Calculated properties

Compound	Symmetry	Method	Result
Bi$_6$NpO$_{12}$	R$\bar{3}$, No. 148	r2SCAN	ΔH$_f$ -1.69 eV atom⁻¹
C$_4$H$_6$N$_{11}$NaO$_2$	C2/c, No. 15	r2SCAN+rVV10	ΔH$_f$ -0.16 eV atom⁻¹
C$_{20}$H$_{10}$F$_6$	C2/c, No. 15	r2SCAN+rVV10	effective mass of holes at 5° to the c-axis 2.8 m_0; effective hole mass along a direction tilted 5° from the normal to the b–c plane 15 m_0; b-axis hole effective mass 23 m_0
CuCoPtS$_4$	Imma, No. 74	r2SCAN	B/G 2.03; P-wave velocity V$_P$ 5.52 km/s; transverse sound velocity 3.01 km/s; Debye-averaged speed of sound 3.36 km/s; Debye characteristic temperature 394 K; minimal lattice thermal conductivity (k$_{min}$) 1.0 W/(m K)
Mo5Mn	Cmmm	r2SCAN	atomic volume 15.2 Å3/atom
Sr$_3$BiMnO$_6$	P2$_1$/c, No. 14	r2SCAN+U	elastic constant C$_{44}$ 50.4 GPa; elastic constant C$_{55}$ 65.0 GPa; elastic constant C$_{66}$ 42.4 GPa; elastic constant C$_{15}$ 1.8 GPa; elastic constant C$_{25}$ 2.0 GPa; elastic constant C$_{35}$ 2.5 GPa
MgInAlF$_6$	P312, No. 149	r2SCAN shifted to the HSE06 gap	long-wavelength index of refraction 1.54; high-frequency dielectric constant ε$_∞$ 2.38; index of refraction at 589 nm 1.57; birefringence in the long-wavelength limit 0.025; birefringence (λ = 589 nm) 0.036; Abbe number (ν$_d$) 26
CaLaAg$_4$	Imm2, No. 44	r2SCAN	intraband plasma frequency 3.90 eV; root-mean-square Fermi velocity 4.98 ×10⁵ m/s; electrical resistivity times electron MFP 17.3 ×10⁻¹⁶ Ω m²; smallest principal plasma frequency 3.35 eV; largest principal value of ω$_p$ 4.69 eV; ρλ product along the best axis 12.6 ×10⁻¹⁶ Ω m²
ordered Ti$_2$Ga$_{0.5}$Al$_{0.5}$	C2/m, No. 12	r2SCAN	elastic constant C$_{44}$ 109 GPa; elastic constant C$_{55}$ 60.3 GPa; elastic constant C$_{66}$ 115 GPa; elastic constant C$_{15}$ 2.0 GPa; elastic constant C$_{25}$ 4.4 GPa; elastic constant C$_{35}$ -14.1 GPa
Ba$_3$Au$_4$	Immm, No. 71	r2SCAN	imaginary part of the dielectric constant due to interband transitions at 3 eV 5.7; imaginary part of the dielectric constant due to interband transitions at 5 eV 4.9
CrFeB	Fmmm, No. 69	r2SCAN	d$_{NN}$(B–B) 2.10 angstrom; shortest Fe–B bond length 2.17 angstrom; shortest Cr–B bond length 2.19 angstrom
LaY4S6	Cmcm	r2SCAN	imaginary part of the dielectric constant due to interband transitions at 3 eV 1.2; imaginary part of the dielectric constant due to interband transitions at 5 eV 6.3
YZrNi4Ga2	P-6m2	r2SCAN	imaginary part of the dielectric constant due to interband transitions at 3 eV 11; imaginary part of the dielectric constant due to interband transitions at 5 eV 8.9
TmRuF7	P21/m	r2SCAN	atomic volume 14.1 Å3/atom
Rb$_2$YNpTe$_4$	P2/m, No. 10	r2SCAN+rVV10	electron effective mass for density of states calculations 1.2 m_0; effective conduction band density of states (300 K) 3.1e+19 per cm³; ΔE to next CB (same spin) 0.00 eV; hole mass 1.3 m_0; valence band DOS mass 1.3 m_0; effective density of states for holes at room temperature 3.9e+19 per cm³
LuOF	P2$_1$/c, No. 14	r2SCAN	E above hull 0.0 meV/atom; atomisation energy per atom 6.83 eV atom⁻¹; calculated density 8.74 g/cm^3